[HSE] cassiterite (tin(IV) oxide), Zn replacing Sn, charge +2, spin 2, about C2v symmetry, nucleus: Sn with 6 O at 2.06 to 2.10 Å, 4.24 Å from the atom with the most spin, mean of 4 alike (remark: a lower, rearranged state exists; the isotropic part lacks core polarization): isotropic ¹¹⁹Sn hyperfine coupling a = 5.83 MHz, axial ¹¹⁹Sn hyperfine coupling b (A∥ = a + 2b) = -0.30 MHz